DFT results

1. graţianite (Bi2MnS4), (001) slab: r²SCAN+rVV10 surface formation energy 0.33 J m⁻²
2. Zn3GeTe5 [P1]: HSE06 theoretical smallest direct gap 1.49 eV, theoretical energy gap including spin-orbit interaction 1.09 eV
3. Na26GaNb7O32 [P1]: r²SCAN modulus of elasticity in shear 40 GPa, Young modulus 101 GPa
4. Rb6K12Tm5AuV12O48 [C2/m]: r²SCAN volume per atom 16.3 A^3/atom
5. LaBiOSe2 [P4/nmm]: optB86b-vdW ρ 6.93 g/cc, ΔE vs. competing phases 7 meV atom⁻¹
6. Mg10ZnO10(OH)F [R-3m]: r²SCAN+rVV10 formation energy per atom -2.85 eV atom⁻¹
7. TiSeS [Pnma]: r²SCAN+rVV10 net spin moment 0.00 μ_B/atom
8. chalcopyrite CuInSe2 [I-42d]: r²SCAN formation energy per atom -0.56 eV atom⁻¹ [lab value: formation enthalpy -200 kJ/mol]